Calculated properties

| compound | space group | system | functional | remark | top optical phonon [cm-1] |
|---|---|---|---|---|---|
| tetragonal CsMg4Bi3 | P4/mmm | - | PBEsol | without LO-TO splitting | 255 |
| orthorhombic BeCd2O3 | Imm2 | -2.4% equibiaxial strain in (001), other strain components zero | MACE-MPA-0+D3(BJ) (machine-learned potential) | without LO-TO splitting | 785 |
| cubic Ca4Co | Pm-3m | - | HSE06 | without LO-TO splitting | 196 |
| tetragonal Y2SiSe | P4/mmm | - | LDA | without LO-TO splitting | 293 |
| rhombohedral VTiCN | R3m | under 7.5 GPa | vdW-DF2 | without LO-TO splitting | 682 |
| tetragonal Sr4ZnIn | P4/mmm | +2.4% strain applied along the [001] axis | SevenNet-0 (machine-learned potential) | without LO-TO splitting | 101 |
| tetragonal HfV2In4 | I4/mmm | - | PET-OMAD-S (machine-learned potential) | without LO-TO splitting | 258 |
| trigonal La3Sn2Ga | P-3m1 | - | PBEsol | without LO-TO splitting | 138 |
| tetragonal CaSc2Se4 | I422 | same cell size and shape as CaAl2Se4 | r²SCAN | without LO-TO splitting | 389 |
| trigonal AlB5N6 | P3m1 | +1.5% biaxial strain parallel to (0001) | PBEsol | without LO-TO splitting | 1237 |
| tetragonal In3Ir2Ag | P4/mmm | - | r²SCAN | without LO-TO splitting | 184 |
| MgZnSe2 | R-3m | - | PBEsol | without LO-TO splitting | 270 |